Simulation summary

[SnCl$_2$(OH)$_2$]²⁻(aq), see-saw coordination, S = 0 state
functional: B3LYP-D4/C-PCM with no outer waters
shortest bond length from Sn to Cl: 2.739 Å
longest bond length from Sn to Cl: 2.990 Å
bond length from Sn to hydroxide: 2.134 Å